Task: estimate the r2SCAN+rVV10 result for the orthorhombic SrHfO3(010)/cubic Fe(100) interface (remark: this method missed its lab check).
Answer: film's out-of-plane static permittivity 28.4

Q: What does r2SCAN+rVV10 give for the rhombohedral AlF3(10-14)/face-centered cubic Pt(110) interface (remark: this method missed its lab check)?
A: The film's out-of-plane static permittivity is 4.99.

Task: estimate the r2SCAN+rVV10 result for the rhombohedral LiTaO3(11-20)/CaF2-type NiSi2(110) interface (remark: carriers leaked into the film; it rests on a soft mode; this method missed its lab check).
Answer: film's out-of-plane static permittivity 52.3

Task: estimate the r2SCAN+rVV10 result for R-3c LaAlO3(01-12), distorted by relaxation, on monolayer WS2 (remark: this method missed its lab check).
Answer: film's out-of-plane static permittivity 25.6

Q: What does r2SCAN+rVV10 give for Pmc21 ScAlN2(110) on Im-3m W(110) (remark: this method missed its lab check)?
A: The film's out-of-plane static permittivity is 10.3.

Q: What does r2SCAN+rVV10 give for the cubic ZrO2(111)/MoTe2 monolayer interface (remark: it rests on a soft mode; this method missed its lab check)?
A: The film's out-of-plane static permittivity is 37.4.

Q: What does r2SCAN+rVV10 give for the bixbyite Lu2O3(110)/CaF2-type NiSi2(110) interface (remark: this method missed its lab check)?
A: The film's out-of-plane static permittivity is 12.4.

Task: estimate the r2SCAN+rVV10 result for the polar orthorhombic ZrO2(210)/face-centered cubic Al(111) interface (remark: this method missed its lab check).
Answer: film's out-of-plane static permittivity 22.6

Task: estimate the r2SCAN+rVV10 result for the tetragonal MgF2(100)/cubic RuAl(100) interface (remark: this method missed its lab check).
Answer: film's out-of-plane static permittivity 5.40

Q: What does r2SCAN+rVV10 give for the cubic ZrO2(110)/fcc Ni(110) interface (remark: it rests on a soft mode; this method missed its lab check)?
A: The film's out-of-plane static permittivity is 36.7.

Task: estimate the r2SCAN+rVV10 result for P42/mnm MgF2(100) on P42/mnm IrO2(100) (remark: this method missed its lab check).
Answer: film's out-of-plane static permittivity 5.34

Q: What does r2SCAN+rVV10 give for the orthorhombic YAlO3(100)/cubic RuAl(110) interface (remark: this method missed its lab check)?
A: The film's out-of-plane static permittivity is 15.9.

Task: estimate the r2SCAN+rVV10 result for P4/nmm LaOBr(001) on Fm-3m Ni(110) (remark: this method missed its lab check).
Answer: film's out-of-plane static permittivity 11.1

Task: estimate the r2SCAN+rVV10 result for I41/amd HfSiO4(101) on phosphorene (remark: this method missed its lab check).
Answer: film's out-of-plane static permittivity 11.5

Task: estimate the r2SCAN+rVV10 result for R-3m YOF(0001) on Im-3m Ta(100) (remark: this method missed its lab check).
Answer: film's out-of-plane static permittivity 11.3

Task: estimate the r2SCAN+rVV10 result for Pnma LaYO3(100) on P-6m2 WC(10-10) (remark: this method missed its lab check).
Answer: film's out-of-plane static permittivity 28.4

Q: What does r2SCAN+rVV10 give for the orthorhombic Si2N2O(010)/body-centered cubic Nb(100) interface (remark: this method missed its lab check)?
A: The film's out-of-plane static permittivity is 6.13.

Task: estimate the r2SCAN+rVV10 result for the SiO2(100) [I-42d]/face-centered cubic Al(100) interface (remark: this method missed its lab check).
Answer: film's out-of-plane static permittivity 3.77

Q: What does r2SCAN+rVV10 give for the monoclinic HfZrO4(001)/body-centered cubic Ta(100) interface (remark: this method missed its lab check)?
A: The film's out-of-plane static permittivity is 19.8.

Q: What does r2SCAN+rVV10 give for Pca21 ZrO2(110) on Fm-3m Pt(111) (remark: this method missed its lab check)?
A: The film's out-of-plane static permittivity is 24.3.

Q: What does r2SCAN+rVV10 give for the orthorhombic CaZrO3(010)/hexagonal WN(10-12) interface (remark: it rests on a soft mode; this method missed its lab check)?
A: The film's out-of-plane static permittivity is 47.0.

Q: What does r2SCAN+rVV10 give for the tetragonal MgF2(100)/cubic HfN(100) interface (remark: this method missed its lab check)?
A: The film's out-of-plane static permittivity is 5.33.

Task: estimate the r2SCAN+rVV10 result for the trigonal Ca(OH)2(0001)/body-centered cubic Ta(110) interface (remark: this method missed its lab check).
Answer: film's out-of-plane static permittivity 4.33

Task: estimate the r2SCAN+rVV10 result for the cubic MgAl2O4(100)/hexagonal WN(10-12) interface (remark: this method missed its lab check).
Answer: film's out-of-plane static permittivity 7.96